DFT-r2SCAN predicts that Mg₂Lu₃In in P-3m1, trigonal has an electronic DOS in a window of about ±0.4 eV centered on the Fermi energy of 0.683 states/eV per atom and a maximum phonon frequency at Γ (simulation cell) of 233.3 cm^-1.

DFT-HSE06 gives HfTa₂C₃ in P-3m1, trigonal a volume of 13.5 Å³ per atom.